DFT results

[detailed balance with unit sticking on RPBE//rev-vdW-DF2] 1,3-CHD/Mo(110), chd: 1,3-cyclohexadiene (remark: the same calculation in rev-vdW-DF2 missed its lab check on binding energies): log10 of the desorption rate constant in s⁻¹ (200 °C) = 7.0, log10 of the desorption rate constant in s⁻¹ (300 °C) = 8.9, log10 of the desorption rate constant in s⁻¹ (400 °C) = 10.2
[rev-vdW-DF2//r2SCAN+rVV10] beta-Si3N4 (0001) surface, 6.0 NH2/nm² + 6.0 NH/nm², reaction N-H* + N-SiH2Cl* → (N)2SiH2* + HCl (later ligand exchange; following N-H* + SiH2Cl2 → N-SiH2Cl* + HCl; the grafted Si is bonded to one NH of the surface), 1.50 nm² cell (remark: r2SCAN+rVV10 missed its lab check on barriers; may be largely strain; other bonds change too): reverse barrier (from the adsorbed products) = 0.80 eV, overall barrier (largest rise from any state to a later one, desorption included) = 1.82 eV
[r2SCAN + one-dimensional multiphonon theory with HSE06 coupling] wurtzite gallium(III) nitride (space group P6_3mc, No. 186), Rh_Ga, net spin 1 μB at charge +1 and 2 μB at charge 0 (remark: from an extrapolated curve; other routes probably dominate; such values missed their lab check badly, and real capture can be far faster): direct multiphonon capture cross-section at 300 K (electron capture at charge +1) = 5.1e-17 cm²
[r2SCAN] P21/m AuAl(010) with one adsorbed C atom per cell, 160 Å² surface cell, cell with β = 92°: mean Al-C bond length between added atoms and the substrate = 1.96 Å, mean Au-C bond length between added atoms and the substrate = 2.56 Å
[PBEsol] fluorinated rutile TiO2(110), with 5.2 terminal F and 5.2 bridging F per nm², band of the skeletal bend at Ti bonded to two F and four O (mixed with the symmetric Ti-F stretch of F bonded to two Ti; motion of the slab's own bonds; 3 modes per cell), 1.1 nm² cell (remark: not checked against measurements; one of several forms of this termination; less sure, as it couples to atoms that were held): infrared intensity (per cell, field normal to the surface) = 63 km/mol
[HSE06 ΔSCF on r2SCAN+rVV10 geometries] pristine surface of amorphous InGaZnO4, surface Ga atom (bonded to 4 O, and to C of the adsorbate; 1.6 Å below the adsorbate-free surface's top heavy atom) beside intact adsorbed (3-dimethylaminopropyl)dimethylindium, coverage 0.86 per nm² (remark: its lab check passed, but had no case like this; one small patch, and a learned potential made the glass; partly dissociated, with a bond stretched by over 18%; at best metastable, as a reacted form is lower): core-level Ga 2p3/2 binding-energy shift (relative to the substrate's own line) = -0.52 eV
[r2SCAN] germanium (space group Fd-3m, No. 227), slip by 1/6[11-2] on (111), in the glide set, beside an intrinsic fault, as in twinning (remark: not checked against measurements): unstable stacking fault energy (relaxed only along the normal, relative to the perfect crystal) = 1692 mJ/m², fraction of the slip at the energy's maximum (relaxed only along the normal) = 0.5, greatest restoring stress (relaxed only along the normal) = 22.70 GPa, fault energy after the whole slip (relaxed only along the normal, relative to the perfect crystal) = 71.5 mJ/m²
[r2SCAN on HSE06 geometries] diamond cubic Si (space group Fd-3m), Se on Si's site, charge +1, spin 1/2, about Td symmetry, nucleus: Se with 4 Si at 2.51 to 2.54 Å, part of the defect, 2.51 Å from the atom with the most spin: net spin on the atom (in its Voronoi cell) = 0.019 electrons
[LAK on r2SCAN geometries] amorphous In-Ga mixed oxide with a molar In-to-Ga ratio of 1:5, In atom (neighbours O at 2.07, 2.10, 2.11, 2.12 and 2.39 Å; nearest metal Ga at 3.08 Å; 6.15 Å from the defect) at an O vacancy holding one H (charge 0; as H on metal; the missing O was bonded to 3 Ga; nearest metals Ga at 1.8 Å, Ga at 2.0 Å, Ga at 2.7 Å, Ga at 3.1 Å and Ga at 3.4 Å) (remark: not checked against measurements; a learned potential made the glass; the isotropic part lacks core polarization; this form is never the stable one in HSE06): isotropic ¹¹⁵In hyperfine coupling = 143 MHz, principal ¹¹⁵In hyperfine value (smallest in size) = 140 MHz, principal ¹¹⁵In hyperfine value (middle in size) = 142 MHz, principal ¹¹⁵In hyperfine value (largest in size) = 147 MHz
[ωB97M-V//ωB97X-D3(BJ)] dissociative electron attachment to gas-phase ZrCl3(NC4H8) yielding ZrCl2(NC4H8)⁻ + Cl, ligand: pyrrolidino (remark: not checked against measurements): thermochemical threshold energy at 0 K = 4.19 eV
[binary-encounter-Bethe (BEB) theory on Hartree-Fock orbitals with an ωB97M-V threshold] gaseous RuCpMe(CO), name: carbonyl(cyclopentadienyl)(methyl)ruthenium (remark: not checked against measurements; Hartree-Fock's electronic state may differ from DFT's): electron-impact ionization rate coefficient (Maxwellian electrons, kT = 2 eV) = 9e-16 m³/s, electron-impact ionization rate coefficient (Maxwellian electrons, kT = 3 eV) = 5.6e-15 m³/s, electron-impact ionization rate coefficient (Maxwellian electrons, kT = 5 eV) = 3.1e-14 m³/s, electron-impact ionization rate coefficient (Maxwellian electrons, kT = 10 eV) = 1.5e-13 m³/s
[r2SCAN + a Boltzmann size-effect model] CsCl-type CuSc, (110) top surface, current along [001], single crystal with fully diffuse surfaces (remark: not checked against measurements; its bulk resistivity comes from a calculation that missed its lab check): square-wire resistivity at 295 K (5 nm wide) = 33.0 μΩ cm, square-wire resistivity at 295 K (10 nm wide) = 27.9 μΩ cm, square-wire resistivity at 295 K (20 nm wide) = 25.2 μΩ cm